Q: What does r2SCAN meta-GGA give for KSr3RhO6 [R-3c]?
A: The heat of formation is -2.20 eV atom⁻¹.

Q: What does r2SCAN meta-GGA give for lanthanum rhodium palladium arsenide (LaRhPdAs2) [#129]?
A: The heat of formation is -1.08 eV atom⁻¹.

Q: What does r2SCAN meta-GGA give for PtAu2Ga2Sn2 [C2/m]?
A: The heat of formation is -0.25 eV atom⁻¹.

Task: estimate the r2SCAN+rVV10 result for C2H2F5N3S [P21/c].
Answer: heat of formation -0.76 eV atom⁻¹

Task: estimate the r2SCAN meta-GGA result for Zr2SeS2 [C2/c].
Answer: heat of formation -1.74 eV atom⁻¹

Task: estimate the r2SCAN meta-GGA result for europium titanium nitride (EuTiN2) [#59].
Answer: heat of formation -1.66 eV atom⁻¹

Task: estimate the r2SCAN+rVV10 result for La8SiP3Cl4 [R-3m].
Answer: heat of formation -1.88 eV atom⁻¹

Q: What does r2SCAN meta-GGA give for Ba2PtZn6Al intermetallic [#166]?
A: The heat of formation is -0.37 eV atom⁻¹.

Task: estimate the r2SCAN meta-GGA result for Na4AuSn intermetallic [#69].
Answer: heat of formation -0.27 eV atom⁻¹

Task: estimate the r2SCAN meta-GGA result for Li3Zn2SbO6 [#12].
Answer: heat of formation -1.88 eV atom⁻¹

Q: What does r2SCAN meta-GGA give for Ca6Pd2Al intermetallic [#71]?
A: The heat of formation is -0.42 eV atom⁻¹.

Task: estimate the r2SCAN meta-GGA result for Mg3RuPd2In3 intermetallic [#189].
Answer: heat of formation -0.38 eV atom⁻¹